With r²SCAN+rVV10, we obtain for post-perovskite CaPtO<sub>3</sub> a net moment of 0.00 μB/atom.
Calculations on SiS in Cmcm, no. 63 with HSE06 yield a net moment of 0.00 μB/atom.
With r2SCAN, we obtain for NbO(AsO<sub>4</sub>) in P4/n, no. 85 a net moment of 0.00 μB/atom.
Calculations on Li2GeF6 in P42/mnm with r²SCAN0 yield a net moment of 0.00 μB/atom.
With r²SCAN+U, we obtain for Ca<sub>3</sub>Mn<sub>2</sub>Si<sub>3</sub>O<sub>12</sub> in I4<sub>1</sub>/a, no. 88 a net moment of 0.00 μB/atom.
Calculations on BaAg<sub>2</sub>F<sub>4</sub> in I4<sub>1</sub>/a, no. 88 with r2SCAN yield a net moment of 0.00 μB/atom.
With r2SCAN, we obtain for ordered Cd<sub>0.8</sub>Zn<sub>0.2</sub>Te in R3m, no. 160 a net moment of 0.00 μB/atom.
Calculations on tetragonal scheelite BiVO<sub>4</sub> with r²SCANh yield a net moment of 0.00 μB/atom.